DFT results

Task: estimate the r²SCAN+rVV10 result for the reaction C6H6N* + H* → aniline at a full inhibitor layer of aniline (bound by aniline + NH2* → C6H6N* + NH3; 3.8 per nm²) on aminated monoclinic HfO2(001), with 3.8 bridging NH2 and 3.8 bridging OH per nm² (1.06 nm² cell) (remark: this method missed its lab check on layers' densities and losses; the slab has a lower form).
Answer: activation energy E$_{a}$ 0.87 eV, reaction energy ΔE, products in the adsorbed state 0.03 eV, energy change of reaction, with the gaseous product released from the surface 1.73 eV and energy required to desorb the gaseous product 1.70 eV

Task: estimate the HSE06-D3(BJ)//r²SCAN+rVV10 result for the reaction Mo(CO)2(NO)* + H2 → MoH(CO)2(NO)* + H* (with that H on an atom that held the fragment) on β-Si3N4(0001) with 6.0 OH and 6.0 NH per nm², carrying the product of O-H* + Mo(MeCp)(CO)2(NO) → O-Mo(CO)2(NO)* + MeCpH (1.50 nm² cell) (remark: not checked against measurements; the precursor's own reaction is doubtful; the slab has a lower form).
Answer: transition-state energy relative to the adsorbed state 1.20 eV, transition-state energy relative to the separated reactants 0.93 eV and reaction energy with the products still adsorbed, referenced to the separated reactants 0.61 eV

Task: estimate the r²SCAN+rVV10 result for the reaction Ru(PhEt)(Et-chd) → Ru(PhEt)* + Et-chd (Ru(PhEt)(Et-chd) = (1-ethyl-1,4-cyclohexadiene)(ethylbenzene)ruthenium) on amorphous SiO2 with 4.1 Si-CH3 per nm² (1.45 nm² cell) (remark: this method missed its lab check on barriers; a lower path may exist; from a constrained structure, not a true saddle; may include the release of crowding strain; one patch of a glass that a learned potential made; the slab may have a lower form).
Answer: transition-state energy relative to the adsorbed state 2.97 eV and transition-state energy relative to the separated reactants 2.24 eV

Q: What does RPBE//r²SCAN+rVV10 give for the reaction SiMe2(nOct)(NMe2) → C12H28NSi* + H* (by C-H scission, on the surface's metal atoms; SiMe2(nOct)(NMe2) = (dimethylamino)dimethyl(octyl)silane) on TiN(100) (clean surface) (1.78 nm² cell) (remark: r2SCAN+rVV10 missed its lab check on barriers; crowded by its periodic images)?
A: The transition-state energy relative to the adsorbed state is 2.01 eV and the transition-state energy relative to the separated reactants is 3.11 eV.

Task: estimate the r²SCAN+rVV10 result for the reaction C4H9S* → C4H8 + SH* at a full inhibitor layer of butanethiol (bound by BuSH → C4H9S* + ½ H2; 5.6 per nm²) on pristine Cu(110) (1.08 nm² cell) (remark: this method missed its lab check on layers' densities and losses; other bonds change too).
Answer: activation energy E$_{a}$ 1.62 eV

Q: What does rev-vdW-DF2//r²SCAN+rVV10 give for the reaction C2H5S* → C2H5* + S* at a full inhibitor layer of diethyl disulfide (bound by Et2S2 → 2 C2H5S*; 2.5 per nm²) on pristine Ru(0001) (1.57 nm² cell) (remark: r2SCAN+rVV10 missed its lab check on layers' densities and losses)?
A: The activation energy E$_{a}$ is 0.50 eV.

Q: What does r²SCAN+rVV10 give for the reaction CoCp(CO)2 → Co(C5H5)(CO)* + CO* (CoCp(CO)2 = dicarbonyl(cyclopentadienyl)cobalt) on pristine Mo(110) (1.12 nm² cell) (remark: this method missed its lab check on barriers; a structure isn't fully relaxed; the adsorbed molecule has a nearly broken bond)?
A: The transition-state energy relative to the adsorbed state is 0.55 eV.

Q: What does r²SCAN+rVV10 give for the reaction MoH2(C5H5)* + H2 → MoH3* + CpH on hydroxylated monoclinic ZrO2(-111), with 4.5 bridging OH per nm², carrying the product of O-H* + MoCp2H2 → O-MoH2(C5H5)* + CpH (1.33 nm² cell) (remark: not checked against measurements; the saddle covers only part of the step)?
A: The transition-state energy relative to the adsorbed state is 0.52 eV, the transition-state energy relative to the separated reactants is 0.36 eV and the highest energy barrier from a minimum lying on the path itself is 0.66 eV.